Simulation summary

ωB97M-V//ωB97X-D3(BJ) run on reaction NbO2Cl⁺(g) → NbOCl⁺(g) + O(g) (remark: not checked against measurements) finished: dissociation energy (T = 0 K) = 3.76 eV